When Sc2Sr3O6 (I4/mmm) is calculated with r2SCAN meta-GGA, the D_calc is 4.51 g cm⁻³, the formation energy with respect to competing phases is 35 meV atom⁻¹ and the cohesive energy (E_coh) is 6.14 eV atom⁻¹.
When Sr4Sn11MoO16 (P1) is calculated with r2SCAN meta-GGA, the D_calc is 5.60 g cm⁻³, the formation energy with respect to competing phases is 187 meV atom⁻¹ and the cohesive energy (E_coh) is 4.70 eV atom⁻¹.
When Cu2CoO4 (Fd-3m) is calculated with r2SCAN+U+rVV10, the D_calc is 5.95 g cm⁻³, the formation energy with respect to competing phases is 82 meV atom⁻¹ and the Fermi-level density of states is 0.03 per eV per atom.
We ran optB86b-vdW on Ga8AsP7Se32 (I222) and found that its D_calc is 4.22 g cm⁻³ and its formation energy with respect to competing phases is 30 meV atom⁻¹.
We ran r2SCAN meta-GGA on MgVSi2O6 (C2/c) and found that its D_calc is 3.43 g cm⁻³, its formation energy with respect to competing phases is 30 meV atom⁻¹ and its cohesive energy (E_coh) is 6.13 eV atom⁻¹.
When TaInO4 (C2/m) is calculated with r2SCAN meta-GGA, the D_calc is 6.99 g cm⁻³, the formation energy with respect to competing phases is 56 meV atom⁻¹ and the cohesive energy (E_coh) is 6.17 eV atom⁻¹.
When BaSrZrNbO6 (F-43m) is calculated with r2SCAN meta-GGA, the D_calc is 5.99 g cm⁻³, the formation energy with respect to competing phases is 42 meV atom⁻¹, the cohesive energy (E_coh) is 6.61 eV atom⁻¹ and the Fermi-level density of states is 0.22 per eV per atom.
When GaPt2U (Pnma) is calculated with r2SCAN meta-GGA, the D_calc is 15.47 g cm⁻³, the formation energy with respect to competing phases is 23 meV atom⁻¹, the cohesive energy (E_coh) is 5.78 eV atom⁻¹ and the Fermi-level density of states is 0.70 per eV per atom.
We ran r2SCAN meta-GGA on Nb7Ti8La8Ba12SbO60 (P3m1) and found that its D_calc is 6.27 g cm⁻³, its formation energy with respect to competing phases is 31 meV atom⁻¹ and its cohesive energy (E_coh) is 6.57 eV atom⁻¹.
We ran r2SCAN meta-GGA on Y7Ag3 (P63mc) and found that its D_calc is 5.45 g cm⁻³, its formation energy with respect to competing phases is 44 meV atom⁻¹, its cohesive energy (E_coh) is 3.91 eV atom⁻¹ and its Fermi-level density of states is 0.86 per eV per atom.
When HgPt4Nd (F-43m) is calculated with r2SCAN meta-GGA, the D_calc is 16.75 g cm⁻³, the formation energy with respect to competing phases is -84 meV atom⁻¹ and the Fermi-level density of states is 0.32 per eV per atom.
We ran r2SCAN+rVV10 on Sc4C2I5 (C2/m) and found that its D_calc is 4.96 g cm⁻³, its formation energy with respect to competing phases is 60 meV atom⁻¹, its cohesive energy (E_coh) is 4.72 eV atom⁻¹ and its Fermi-level density of states is 0.11 per eV per atom.